Calculated properties

According to r2SCAN with a full core hole, an O atom (neighbours Ga at 1.79 Å (which has 4 O), Ga at 1.82 Å (4 O), In at 2.55 Å (4 O); 2.3 Å from the defect) at an O vacancy (charge 0; the missing O was bonded to 2 In and 1 Ga; nearest metals In at 1.0 Å, In at 2.2 Å, Ga at 2.9 Å, Ga at 3.4 Å and Zn at 3.7 Å) in a-InGaZnO4 model prepared by cooling at 270 K/ps (1 eV broadening applied, energy calibrant: measured ZnO peak) (remark: such values missed their lab check; a learned potential made the glass; the structure isn't a minimum in HSE06) has an E_onset (O K-edge, σ = 0.25 Mb) of 531.80 eV, an O K-edge XAS centroid (528–548 eV) of 538.48 eV, an oxygen K-edge absorption peak energy (1st of 3 peaks) of 534.5 eV, an E_peak (O K-edge XAS, 2nd of 3 peaks) of 540.4 eV and an O K-edge photoabsorption peak location (no. 3 of 3) of 543.3 eV.